Within PBEsol, Cu3PAs (No. 187) is found to have a ΔEf of 0.21 eV per atom.
Within PBE, B2S2Te (No. 109) (-1.2% uniaxial strain along [110]) is found to have a mean lateral strain ε_lat of 0.245 %.